Computed values

When Mg_3/AlN(10-10) (clean surface) (lowest heaped or upright form) is calculated with r2SCAN+rVV10, the shortest Mg-Mg distance within the cluster is 2.93 Å, the shortest distance to a surface N atom is 1.99 Å, the net Hirshfeld spin moment on the cluster is 0.2 μB and the adhesion energy against the free cluster frozen in this shape (positive if bound) is 4.42 eV.
When a 4-atom magnesium cluster supported on the bare (10-10) surface of wurtzite ZnO (lowest flat-lying form) is calculated with r2SCAN+rVV10 (remark: the flat form isn't level), the shortest Mg-Mg distance within the cluster is 2.99 Å, the shortest distance to a surface O atom is 1.97 Å, the net Hirshfeld spin moment on the cluster is 0.0 μB and the adhesion energy against the free cluster frozen in this shape (positive if bound) is 7.00 eV.
We ran r2SCAN+rVV10 on Mg_6 on single-layer MoTe2 (lowest heaped or upright form) and found that its shortest Mg-Mg distance within the cluster is 2.83 Å, its shortest distance to a surface Te atom is 3.03 Å, its net Hirshfeld spin moment on the cluster is 0.3 μB and its adhesion energy against the free cluster frozen in this shape (positive if bound) is 2.49 eV.
We ran r2SCAN+rVV10 on Mg_3 on monolayer h-BN (lowest heaped or upright form) and found that its shortest Mg-Mg distance within the cluster is 3.24 Å, its shortest distance to a surface N atom is 3.87 Å, its net Bader charge on the cluster is 0.10 e, its net Hirshfeld spin moment on the cluster is 0.0 μB and its adhesion energy against the free cluster frozen in this shape (positive if bound) is 0.28 eV.